We ran PBEsol on cobalt (space group P6_3/mmc, No. 194) (under a constant hydrostatic pressure of 4 GPa, in tension along [2-1-10], other stresses relaxed, stress and strain counted from the hydrostatic state) and found that its magnetic moment per 2-atom cell at 8.4% tensile strain is 3.19 μ_B and its magnetic moment per 2-atom cell at 10% tensile strain is 3.21 μ_B. When a periodically ordered alloy containing 1 Zn_Al per 8 Al lattice sites in aluminum nitride (space group P6_3mc, No. 186) (wurtzite structure, neutral Al7ZnN8 cell of symmetry P3m1, in shear on (10-10) along [-12-10], other stresses relaxed) is calculated with r²SCAN, the net magnetic moment of the 16-atom cell under a shear strain of 17.5% is 0.87 μ_B, the net magnetic moment of the 16-atom cell under a shear strain of 21% is 0.66 μ_B, the net magnetic moment of the 16-atom cell under a shear strain of 23.3% is 0.51 μ_B, the net magnetic moment of the 16-atom cell under a shear strain of 24.5% is 0.44 μ_B, the net magnetic moment of the 16-atom cell under a shear strain of 26.2% is 0.40 μ_B and the net magnetic moment of the 16-atom cell under a shear strain of 28% is 0.38 μ_B.